Calculated properties

Calculations on ThTiO<sub>4</sub> [I4<sub>1</sub>/amd, no. 141] with r2SCAN+U yield a G-modulus of 52 GPa and a Young's modulus of 141 GPa.
With PBEsol, we obtain for Pa<sub>3</sub>Ge [Pm-3m, no. 221] a volume of 21.6 Å³/atom.
With HSE06, we obtain for VO2(M1) [P21/c] (temperature: 300) a HSE06-BTE ratio of four-phonon to total scattering for heat-conducting modes at T = 300 K of 9.1 % and a Λ at κ<sub>cum</sub>/κ<sub>L</sub> = 0.5 (HSE06 phonon BTE, 300 K) of 8.9 nm.
Calculations on SrSnN<sub>2</sub> [R-3m, no. 166] with r2SCAN yield a G-modulus of 80 GPa and a Young's modulus of 202 GPa.